an adlayer of BH on Rh(100), 1.16 nm² cell
functional: r2SCAN+rVV10//rev-vdW-DF2
ΔE_f per adsorbate at 0.9 nm^-2 vs. BH3(g) and H2(g), mean: -2.75 eV
ΔE_f per adsorbate at 2.6 nm^-2 vs. BH3(g) and H2(g), mean: -2.71 eV
ΔE_f per adsorbate at 5.2 nm^-2 vs. BH3(g) and H2(g), mean: -2.62 eV
ΔE_f per adsorbate at 7.7 nm^-2 vs. BH3(g) and H2(g), mean: -2.52 eV
ΔE_f per adsorbate at 10.3 nm^-2 vs. BH3(g) and H2(g), mean: -2.39 eV
ΔE_f per adsorbate at 13.8 nm^-2 vs. BH3(g) and H2(g), mean: -2.23 eV